| Formula | Space group | Method | Formation energy [eV per atom] |
|---|---|---|---|
| Ba3Ca5 | R-3m | DFT (r2SCAN) | 0.04 |
| C13H17NO3SSe2 | P-1 | r2SCAN+rVV10 | -0.20 |
| MgPd12Ga3 | P4/mmm | DFT (r2SCAN) | -0.45 |
| CrSnV3Te8 | R3m | r2SCAN+rVV10 | -0.45 |
| NiCuSi | P63/mmc | DFT (r2SCAN) | -0.27 |
| Zr6Ir5Pd | P2/m | DFT (r2SCAN) | -0.84 |
| BaPtSn3 | I4mm | DFT (r2SCAN) | -0.73 |
| InGaIrO6 | P-31c | DFT (r2SCAN) | -1.37 |
| Sc2MgP2 | P4/mbm | DFT (r2SCAN) | -1.23 |
| HfZr3Rh2 | P4mm | DFT (r2SCAN) | -0.60 |
| La2Rh4Bi3Sb | P-4m2 | DFT (r2SCAN) | -0.67 |
| Sr11Au4In9 | Cmmm | DFT (r2SCAN) | -0.63 |